Compound, Space group, Functional, Remark, Mixing energy relative to LaTeF and YTeF in the R-3m structure [meV per atom]
monoclinic LaY₃Te₄F₄, #10, r²SCAN, doubtful: the cell and its end members may not have kept one structure, 43.15
La3YTe4F4, P2/m, PET-MAD-S 1.6 (machine-learned potential), doubtful: the cell and its end members may not have kept one structure, 48.56